Calculated properties

Q: What does r²SCAN+rVV10 give for a shorted capacitor of polar (Pca21) Hf0.5Zr0.5O2 (001) between W(110) electrodes (8 cation planes thick, ordered alloy, bcc W strained to fit the film, abrupt single-domain model, polarization counted from cubic fluorite, with 1/2 O removed and 1/2 N added for each outermost cation at its top interface, polarized toward the top interface, at the interface that the polarization points away from) (remark: not checked against measurements)?
A: The areal density of contacts from the film's Hf to the electrode's W is 15.1 per nm², the shortest length of contacts from the film's Hf to the electrode's W is 2.93 Å and the mean length of contacts from the film's Hf to the electrode's W is 3.51 Å.